First-principles data

Au14 Mg1 Mn1 in P4/mmm, #123 was studied in r²SCAN, where its lattice constant a equals 5.829 Å and its lattice constant c equals 8.176 Å.

Within r²SCAN, a neutral vacancy on the Si sublattice in Ca1 Co1 Ir1 Si2 in I-4m2, #119 (25-atom cell) is found to have a mean outward shift of the defect site's first shell of neighbours of 0.018 Å and a largest shift of a host atom of 0.155 Å.